{"compound": "orthorhombic AuURbSe3(110) surface", "space_group": "Cmcm", "system": "t_film = 7.9 Å", "method": "r2SCAN+SOC", "remark": "doubtful: differences from other cells or methods may come from unequal k-meshes, smearings or other settings", "magnitude of the largest atomic orbital magnetic moment [μ_B]": 1.118}
{"compound": "LiDySe2", "space_group": "R-3m", "system": "(11-20) surface, 4.0 Å film", "method": "PBEsol+SOC", "remark": "doubtful: differences from other cells or methods may come from unequal k-meshes, smearings or other settings", "magnitude of the largest atomic orbital magnetic moment [μ_B]": 2.654}
{"compound": "zinc blende aluminum monophosphide", "space_group": "F-43m", "system": "W_Al, 1 out of 27", "method": "HSE06+SOC", "magnitude of the largest atomic orbital magnetic moment [μ_B]": 0.123}
{"compound": "tetragonal AlBN2", "space_group": "P-4m2", "system": "neutral V_B, supercell size: 32 atoms", "method": "PBEsol+SOC", "remark": "doubtful", "magnitude of the largest atomic orbital magnetic moment [μ_B]": 0.000}
{"compound": "tetragonal WLiFrO4", "space_group": "I-4", "system": "neutral V_W, supercell size: 28 atoms", "method": "PBEsol+SOC", "magnitude of the largest atomic orbital magnetic moment [μ_B]": 0.002}
{"compound": "L10 NiPt", "space_group": "P4/mmm", "system": "Cd substituting for Pt, 25% Cd", "method": "vdW-DF-cx+SOC", "magnitude of the largest atomic orbital magnetic moment [μ_B]": 0.037}